Computed values

We ran scalar-relativistic MP2 on a single gas-phase pair of neutral I and Cs atoms (lowest-energy electronic solution found, vs. two non-interacting atoms) (remark: not checked against measurements) and found that its interatomic potential at 1.4 Å is 86.04 eV, its interatomic potential at 1.5 Å is 62.06 eV, its interatomic potential at 1.6 Å is 44.74 eV, its interatomic potential at 1.8 Å is 23.64 eV, its interatomic potential at 2 Å is 11.54 eV and its interatomic potential at 2.2 Å is 4.495 eV.
When a single gas-phase pair of neutral Pd and La atoms (lowest-energy electronic solution found, vs. two non-interacting atoms) is calculated with scalar-relativistic Hartree-Fock (remark: not checked against measurements), the interatomic potential at 0.35 Å is 9419.3 eV, the interatomic potential at 0.4 Å is 6554.3 eV, the interatomic potential at 0.45 Å is 4729.7 eV, the interatomic potential at 0.5 Å is 3488.1 eV, the interatomic potential at 0.6 Å is 1951.1 eV and the interatomic potential at 0.7 Å is 1133.1 eV.
We ran scalar-relativistic r2SCAN on a single gas-phase pair of neutral P and Sc atoms (lowest-energy electronic solution found, vs. two non-interacting atoms) (remark: not checked against measurements) and found that its interatomic potential at 0.45 Å is 962.4 eV, its interatomic potential at 0.5 Å is 719.7 eV, its interatomic potential at 0.6 Å is 435.0 eV, its interatomic potential at 0.7 Å is 284.2 eV, its interatomic potential at 0.8 Å is 187.6 eV and its interatomic potential at 0.9 Å is 119.5 eV.
When a single gas-phase pair of neutral K and Kr atoms (lowest-energy electronic solution found, vs. two non-interacting atoms) is calculated with scalar-relativistic Hartree-Fock (remark: not checked against measurements), the interatomic potential at 3.25 Å is 0.213 eV and the interatomic potential at 3.5 Å is 0.144 eV.